Compound; Symmetry; System; Method; Maximum atom-resolved spin moment [μB]; Strain energy per atom [meV atom⁻¹]; Mean in-plane normal stress in the tension-positive convention [GPa]
tetragonal EuGe2Pd2; P4/nmm; biaxially strained by +1.5% in the (110) plane; DFT (PBE); 6.492; 2.765; 1.526